Calculated properties

* amorphous SiO2 slab bearing 4.1 OH per square nanometer of surface, loss peak (mostly the C-C stretch of CH bonded to two C and Ru) in the infrared difference spectrum (after less before, reacting groups only, field normal to the surface, 20 cm-1 line width) of the step O-H* + O-Ru(EtCp)* → (O)2Ru* + EtCpH (earlier: Ru(EtCp)(dmpd) binds at O-H and loses dmpd as Hdmpd; dmpd = 2,4-dimethylpentadienyl), 1.5 nm² surface cell: r2SCAN+rVV10 (remark: not checked against measurements; one small patch, and a learned potential made the glass; the product may have lower forms) per-cell reduction in infrared intensity I_IR, from peak height as a single-line equivalent 1.8 km/mol